1. Ag2Cu7 (I4/mmm): vdW-DF3-opt1 (remark: doubtful: it includes the strain energy of another functional's geometry) E_form 0.05 eV/atom
2. ZrCrAlC (11-20) (P-6m2), d_slab = 4.6 Å: MACE-MPA-0 (machine-learned potential) surface energy σ 1.95 J m⁻²
3. NpTe (110) (Pm-3m), d_slab = 15.7 Å: PBEsol mean NN distance 3.160 Å, separation of the film's two opposite outermost atomic planes 13.41 Å, minimum atomic pair distance r_min 3.081 Å
4. MoIr5 (010) (C2/m), d_slab = 7.7 Å: N12 electronic DOS in a window of about ±0.2 eV centered on the Fermi energy 1.147 states/eV per atom
5. Nb10Ge7 (P-31m), v_Nb⁰ (site 1 of 3), calculated in a cell of 34 atoms: HSE06 electronic DOS in a window of about ±0.4 eV centered on the Fermi energy 0.393 states/eV per atom
6. Hf2PdSi2 (C2/m), Ge_Si (next to 5 Hf, 3 Pd and 1 Si), 1 of 12 replaced: HSE06 (remark: doubtful: it includes the strain energy of another functional's geometry) ΔE_sub 0.50 eV
7. MnNi5, (10-10) film, about 7 Å thick ({11-20} on the underlying hexagonal axes), with Pt for the outermost Ni: MS-B86bl net magnetization 1.09 μ_B/atom
8. RhPt12In3 (P4/mmm), v_Pt⁰ (site 3 of 5), calculated in a cell of 32 atoms: LDA electronic DOS in a window of about ±0.4 eV centered on the Fermi energy 0.946 states/eV per atom
9. MgZn3Cd6S2Te8 (P1): PBEsol (remark: doubtful: it relaxed to a cell whose proportions differ from the given one's by over 8%) orientationally averaged effective hole mass (harmonic average) 0.420 m₀, energy of mixing ΔE_mix (reference states: Mg2Cd3STe4 and Zn2Cd3STe4, both in space group Imm2) 1.381 meV/atom
10. ScAgF4 (P2_1/c): PBEsol orientationally averaged effective hole mass (harmonic average) 2.602 m₀, G_VRH 15.88 GPa, Young's modulus (Voigt–Reuss–Hill average) 40.72 GPa, Poisson's ratio (Voigt–Reuss–Hill average) 0.282, aggregate compressional wave velocity VP 3.454 km/s
11. GaVO4 (110) (Cmcm), d_slab = 13.8 Å: SOGGA ionisation energy 4.16 eV
12. Sc5SeS5 (010) (P-1), d_slab = 10.9 Å: PBEsol E_vac − EF 3.57 eV